{"compound": "Ba4SnTe3S12", "space_group": "Pm", "method": "DFT (PBEsol)", "onset of strong absorption (10 per μm) [eV]": 1.964, "reflectance at 589 nm [%]": 35.50, "refractive index at 589 nm": 3.820, "extinction coefficient at 589 nm": 0.678, "refractive index at 193 nm": 1.737, "extinction coefficient at 193 nm": 1.909}
{"compound": "tetragonal zirconia", "system": "Ru_Zr, substitution level 1/16", "method": "HSE06 hybrid DFT", "substitution energy [eV]": 8.68}
{"compound": "Sr2Ca2Mg", "space_group": "I4/mmm", "system": "(100) surface, 4.2 Å film", "method": "r2SCAN meta-GGA", "remark": "doubtful", "density of states within about 0.2 eV of the Fermi level [states/eV per atom]": 1.435}
{"compound": "monoclinic Hf3ZrCo4Zn2", "space_group": "C2", "method": "r2SCAN meta-GGA", "computed band gap [eV]": 0.00}
{"compound": "tetrataenite (NiFe)", "system": "As_Fe, substitution level 1/16", "method": "r2SCAN+rVV10", "density of states within about 0.4 eV of the Fermi level [states/eV per atom]": 0.586, "spin polarisation near the Fermi level [%]": -51.76, "net spin moment of the cell [μB]": 53.9, "largest spin moment on one atom [μB]": 2.993}
{"compound": "K2PbSnAs2", "space_group": "P3m1", "system": "(11-20) surface, 10.5 Å film", "method": "BLYP", "ionization energy [eV]": 3.27}
{"compound": "InCuSnS3", "space_group": "Ama2", "method": "HSE06 hybrid DFT", "computed band gap [eV]": 1.52}
{"compound": "CoPTe", "space_group": "Pmn21", "system": "(100) surface, 3.6 Å film", "method": "r2SCAN meta-GGA", "density of states within about 0.2 eV of the Fermi level [states/eV per atom]": 0.652}
{"compound": "cubic K2NaIrH6", "space_group": "Fm-3m", "system": "(1 1 0)-oriented surface, film thickness 11.3 Å", "method": "HSE06 hybrid DFT", "computed band gap [eV]": 3.25}
{"compound": "Na2Te2O7", "space_group": "Imma", "system": "N substituting for O (3-fold site), 1 in 28", "method": "DFT (PBEsol)", "net spin moment of the cell [μB]": 1, "largest spin moment on one atom [μB]": 0.582}
{"compound": "rhombohedral ordered Ga0.4Al0.6P", "space_group": "R3m", "system": "(11-20)-oriented surface, film thickness 5.8 Å", "method": "r2SCAN meta-GGA", "computed smallest direct gap [eV]": 0.778}
{"compound": "orthorhombic SrZrCu10", "space_group": "Pmmm", "method": "MS-PBEl", "density of states within about 0.4 eV of the Fermi level [states/eV per atom]": 0.529}
{"compound": "Ga2SeS", "system": "As substituting for S in a sheet, 1 in 8", "method": "HSE06 hybrid DFT", "remark": "doubtful", "electron affinity [eV]": 5.21}
{"compound": "trigonal La3AuAl3Si2", "space_group": "P31m", "system": "Al_Si (q = 0), 27-site supercell", "method": "MS2", "density of states within about 0.4 eV of the Fermi level [states/eV per atom]": 0.432}
{"compound": "tetragonal Cs2Ga3", "space_group": "I4/mmm", "system": "(1 0 1)-oriented surface, film thickness 17.3 Å", "method": "WC", "work function [eV]": 1.55}
{"compound": "orthorhombic TaTi2Cr3P3", "space_group": "Amm2", "method": "DFT (PBEsol)", "formation energy [eV/atom]": -0.99}
{"compound": "trigonal Ta2Mo", "space_group": "P-3m1", "system": "(10-10)-oriented surface, film thickness 11.9 Å", "method": "HSE06 hybrid DFT", "work function [eV]": 4.03}
{"compound": "monoclinic TaSi7C8", "space_group": "Cm", "system": "Vac_Si (q = 0) (site 6 of 7), 32-site supercell", "method": "vdW-DF-cx", "density of states within about 0.4 eV of the Fermi level [states/eV per atom]": 0.162}
{"compound": "rhombohedral ordered MgSe0.5Te0.5", "space_group": "R-3m", "system": "(11-20)-oriented surface, film thickness 12.1 Å", "method": "TASK", "ionization energy [eV]": 4.99}
{"compound": "trigonal RbGaSbH", "space_group": "P3m1", "method": "DFT (PBEsol)", "formation energy [eV/atom]": -0.32}
{"compound": "orthorhombic ordered Sn0.4375Si0.5625", "space_group": "Pmm2", "system": "Bi_Sn (site 6 of 7), substitution level 1/14", "method": "r2SCAN+rVV10", "computed gap between filled and empty levels [eV]": 0.000}
{"compound": "monoclinic Ta4CN", "space_group": "C2/m", "method": "HSE06 hybrid DFT", "remark": "doubtful: it includes the strain energy of another functional's geometry", "formation energy [eV/atom]": -0.87}
{"compound": "monoclinic HfSnPt2Se8", "space_group": "C2/m", "system": "Vac_Se (q = 0) (site 1 of 4), 24 atoms per supercell, pure elements as reference", "method": "r2SCAN+rVV10", "formation energy [eV]": 2.28}
{"compound": "Zr2NbSi2", "space_group": "P4/mbm", "method": "DFT (PBEsol)", "volume [Å³/atom]": 17.3}
{"compound": "AgAl3As2Se2", "space_group": "P-4m2", "system": "Sn substituting for As, 1 in 8", "method": "HSEsol", "computed widest gap near the Fermi level [eV]": 0.650, "computed gap between filled and empty levels [eV]": 0.000, "largest spin moment on one atom [μB]": 0.268}
{"compound": "rhombohedral InAlPSb", "space_group": "R3m", "system": "(11-20)-oriented surface, film thickness 6.3 Å", "method": "DFT (PBEsol)", "electron affinity [eV]": 4.77}
{"compound": "TiRhCoIn", "space_group": "I-4m2", "system": "Ni substituting for Co, 1 in 8", "method": "DFT (PBEsol)", "density of states within about 0.4 eV of the Fermi level [states/eV per atom]": 0.671, "spin polarisation near the Fermi level [%]": 6.48, "net spin moment of the cell [μB]": 1.88, "largest spin moment on one atom [μB]": 1.073}
{"compound": "M'-yttrium tantalate", "system": "Sn_Y, substitution level 1/4", "method": "PET-OMat-S (machine-learned potential)", "substitution energy [eV]": 6.79}
{"compound": "orthorhombic Pd2AgAuZn", "space_group": "Cmcm", "method": "SG4", "density of states within about 0.4 eV of the Fermi level [states/eV per atom]": 0.275, "energy of mixing from Pd2Au2Zn and Pd2Ag2Zn in the I4/mmm structure [meV/atom]": -16.17}
{"compound": "scheelite-type barium molybdate", "system": "(0 0 1)-oriented surface, film thickness 9.5 Å", "method": "DFT-LDA", "computed band gap [eV]": 4.00, "observed": "bulk BaMoO4 (scheelite, I41/a): optical gap = 4.5 eV (powder, ball-milled 5 h at 500 rpm, crystallite size 24 nm, UV-Vis absorption)"}
{"compound": "tetragonal ZnAl", "space_group": "P4/nmm", "system": "O_i (q = 0), 32-atom host supercell, Al-rich regime", "method": "r2SCAN meta-GGA", "remark": "doubtful", "formation energy [eV]": -3.66}
{"compound": "hexagonal Pt5Ni", "space_group": "P-62m", "system": "(10-10)-oriented surface, film thickness 8.1 Å", "method": "r2SCAN meta-GGA", "net magnetic moment [μB/atom]": 0.62}